Compound & Case & Theory & Remark & Isotropic ¹¹⁵In hyperfine coupling a [MHz] & Axial ¹¹⁵In hyperfine coupling b (A∥ = a + 2b) [MHz] \\
\hline
bixbyite In2O3 & N at the O position, charge +3, spin 1, about C1 symmetry, nucleus: In with 5 O at 2.09 to 2.19 Å, 2.62 Å from the atom with the most spin & PBEsol on HSE06 geometries & the isotropic part lacks core polarization & -18.5 & 4.61 \\